Calculated properties

## one Al atom filling a single Ni vacancy 0.1 Å beneath the Ni/Si-terminated (010) facet of NiSi, c > a > b cell setting
r²SCAN+rVV10 on rescaled rev-vdW-DF2 geometries results
remark: the same calculation in rev-vdW-DF2 missed its lab check on pure metals
formation energy of substitutional Al on the Ni site, referenced to solid Al and ferromagnetic solid Ni: 0.36 eV
segregation energy relative to the equivalent site 5.0 Å below the surface (negative if this site is favored): -1.75 eV

## Si_Ta in a-Ta50Si20N30, averaged over sites
RPBE on r²SCAN geometries results
remark: not checked against measurements; a learned potential made the glass
ΔE_sub, reference: bulk Si, bulk Ta: 1.43 eV